{"formula": "Ag₃GaAl₂ intermetallic", "sg": "Pmmn", "case": "(010) facet, 4.4 Å film", "xc": "hybrid DFT (HSE06)", "remark": "doubtful", "workfunction [eV]": 4.31}
{"formula": "BaSr4Ca", "sg": "P4/mmm", "case": "(110) surface, 6.7 Å film", "xc": "DFT (r2SCAN)", "remark": "doubtful: the cells may differ in a second way, such as a distortion that only some of them made, so their differences needn't come from the stated change", "workfunction [eV]": 2.51}